DFT results

At the r2SCAN level, Mo₅TiSi₂ [P-4m2] shows an average interband contribution to Im(ε) in the 800–2500 nm range of 44.
At the r2SCAN+rVV10 level, RuAg₂CsBr₈ [P-1] shows an E_form of -0.61 eV atom⁻¹.
According to r2SCAN, Zn₅Ir₂ [C2/c] has a second-order elastic constant C44 of 52.3 GPa, a second-order elastic constant C55 of 55.5 GPa, a second-order elastic constant C66 of 50.0 GPa, a second-order elastic constant C15 of 17.2 GPa, a second-order elastic constant C25 of -19.3 GPa and a second-order elastic constant C35 of 11.7 GPa.
According to HSE06, C₂H₁₂Cl₆N₆Sn [C2/c] has a calculated energy band gap of 4.13 eV.
At the r2SCAN level, CaMg5Sn6 [Immm] shows an average QTAIM atomic volume of Ca of 14.4 Å3, an average QTAIM atomic volume of Mg of 8.2 Å3 and an average QTAIM atomic volume of Sn of 39.1 Å3.
According to r2SCAN, Al₆Ga₁₂V [R-3] has a ρλ figure of merit along the worst transport axis of 19.7 ×10⁻¹⁶ Ω m².
At the r2SCAN+U level, MnCoLaSr₂O₇ [Cm] shows a g(EF) of 0.11 per eV per atom.
According to r2SCAN, CrLa₆O₁₂ [R-3] has an effective mass of conduction electrons within the a–b plane of 18 m_e and a c-axis electron effective mass of 12 m_e.
According to r2SCAN+U, V₂Sm₅O₁₂ [C2/m] has a density-of-states mass of conduction electrons of 7.3 m_e, an effective density of states in the conduction band at 300 K of 4.9e+20 cm⁻³, a CB1–CB2 separation within the CBM spin channel of 0.51 eV, an effective mass of a hole (m*h) of 11 m_e, a hole density-of-states effective mass of 9.9 m_e and a VB effective density of states at 300 K of 7.9e+20 cm⁻³.
At the r2SCAN level, YbAl2As2O7 [R32] shows a dNN(Al–O) of 1.70 Å, a dNN(As–O) of 1.80 Å and a dNN(Yb–O) of 2.44 Å.
At the r2SCAN+rVV10 level, HgGe₂I₄ [R-3m] shows an E_form of -0.22 eV atom⁻¹.
According to r2SCAN, SnRhCoMg [F-43m] has a g(EF) of 0.25 per eV per atom.